r²SCAN gives a neutral V vacancy in V in Im-3m (remark: not checked against measurements; run without spin, though r2SCAN would give the crystal moments) a ΔE_f of 2.60 eV. As measured, V (Im-3m) has a vacancy formation energy of 2.1 eV (monovacancy formation enthalpy, positron annihilation).
HISS gives F_O in amorphous In-Ga oxide (In:Ga = 2:1) (O site originally coordinated by two Ga at 1.85 and 1.87 Å and one In at 2.30 Å) (remark: a learned potential made the glass; not checked against measurements; one site in one model; may include the glass's own relaxation) a transition level (+/-) below E_c of -1.07 eV.
r²SCAN+rVV10 gives tetragonal (P42/nmc) HfO2:Nd with Nd at a cation-site fraction of 6.25% and compensating V_O at an O-site fraction of 1.56% (in-plane lattice fixed to the polar phase's (111) plane at -2% biaxial strain, most stable orientation of this phase, one Hf30Nd2O63 special quasirandom structure) (remark: not checked against measurements; the tetragonal cell is distorted, and is tetragonal only on average; 4f levels left out) a calculated band gap E_g (counting any defect levels) of 4.67 eV.
RPBE ΔSCF on r²SCAN+rVV10 geometries gives a surface Ru atom (bonded to 9 Ru, and to Cl of the adsorbate; 1.2 Å below the adsorbate-free surface's top heavy atom; one of 2 alike) beside intact adsorbed MoCl5 on O-precovered Ru(0001) (0.25 ML, hcp sites, 2×2) (adsorbate coverage of 0.99 per nm²) (remark: its lab check passed, but had no case like this; at best metastable, as a reacted form is lower) a Ru 3d5/2 BE (vs. E_F, one-point calibration to experiment) of 279.70 eV and a Ru 3d5/2 chemical shift referenced to the substrate's own Ru 3d5/2 line of -0.29 eV.
rev-vdW-DF2 predicts that the reaction MoO(NH2)(OH)* → MoO(NH)(OH)* + H* on Mo/N-terminated β-Mo2N(001) (remark: this method missed its lab check; the program warned about an electronic state) has an activation energy from the adsorbed reactant of 1.41 eV.
rev-vdW-DF2//r²SCAN+rVV10 gives the reaction Ni* + 2 H(Me2amd)(g) → Ni vacancy holding 2 H + Ni(Me2amd)2(g) (Me2amd = N,N'-dimethylacetamidinate) at a top Ni atom (originally bonded to 5 O) on bare NiO(100) (1.38 nm² cell) (remark: r2SCAN+rVV10 missed its lab check on which materials etch) an overall reaction energy per atom removed of 0.10 eV.
RPBE//r²SCAN+rVV10 gives the reaction 1/2 Cl2(g) → Cl(surface) on rearranged form of bare C54-TiSi2(001), after adsorbing 11.5 Cl per nm² (cell area 1.57 nm²) (remark: not checked against measurements; a rebuilt layer, which a real surface needn't reach) a mean ΔE_rxn from zero up to this coverage of -1.72 eV and a mean energy of reaction for raising the coverage from 7.7 per nm² to this value of -1.38 eV.
RPBE//rev-vdW-DF2 predicts that Pt(PF3)2* → Pt(PF3)* + PF3* on Si-terminated PtSi(011) (b < a < c) has an activation energy from the adsorbed reactant of 0.93 eV.
a collision-limit estimate on ωB97M(2)//PBE0-D3(BJ) predicts that the gas-phase reaction [FeCl2]2 → 2 FeCl2 (remark: not checked against measurements; a ground state's spin is unsure) has a log10 of the upper-bound first-order rate constant (s⁻¹) in the high-pressure limit at 200 °C of 1.8, a log10 of the upper-bound first-order rate constant (s⁻¹) in the high-pressure limit at 300 °C of 4.7 and a log10 of the upper-bound first-order rate constant (s⁻¹) in the high-pressure limit at 400 °C of 6.7.
r²SCAN-D4//ωB97X-D3(BJ) predicts that O-atom loss on electron ionization of gaseous TeO(OH)2 (products: Te(OH)2⁺ + O + 2 e⁻) (remark: not checked against measurements) has a reaction threshold energy from thermochemistry at 0 K of 12.54 eV.
r²SCAN-D4//ωB97M-V predicts that the gas-phase reaction BiH2Br → BiH + HBr (remark: not checked against measurements; the products need a change of spin) has a ΔH‡ (298 K), one step of 126.6 kJ mol⁻¹.
r²SCAN+rVV10 predicts that antipolar orthorhombic (Pbca) Hf0.5Zr0.5O2 doped with 6.25 cat.% B, charge-compensated by oxygen vacancies on 1.56% of the O sites (zero stress, one Hf15Zr15B2O63 special quasirandom structure (SQS)) has an effective coordination number of boron of 3.0, a mean bond length around B of 1.388 Å, an effective coordination number of hafnium of 6.6, a mean bond length around Hf of 2.123 Å, an effective coordination number of zirconium of 6.7 and a mean bond length around Zr of 2.144 Å.
GGA-PBEsol predicts that antipolar orthorhombic (Pbca) Hf0.5Zr0.5O2 with Y on 6.25% of the cation sites, compensating vacancies on 1.56% of the O sites and uncompensated vacancies on 3.12% of the O sites (stress-free, one quasi-random Hf15Zr15Y2O61 cell) (remark: not checked against measurements) has an energy difference from the polar Pca2_1 phase, E − E(Pca2_1) of -10.2 meV per formula unit.
LAK predicts that a stack of amorphous Ta2O5 between TiN(001) electrodes (interface 2) (remark: one small model of the interface; the same calculation in HSE06 failed its lab check on electron barriers) has a valence band offset between the electrode Fermi level and the oxide VBM of 3.26 eV.
ωB97M-V//ωB97X-D3(BJ) gives gaseous Mo(NMe2)2 (name: bis(dimethylamido)molybdenum) a Mo 5s character of the excess-electron orbital in the relaxed anion of 65 %, a Mo 4d character of the excess-electron orbital in the relaxed anion of 26 % and an RMS radius of the excess-electron orbital in the relaxed anion of 2.6 Å.
RPBE + defect scattering theory gives substitutional boron on the silicon site in NiSi2 in Fm-3m (remark: not checked against measurements; the real crystal may never be dilute in its defects) a specific residual resistivity (dilute limit) of 0.834 μΩ cm per at.%.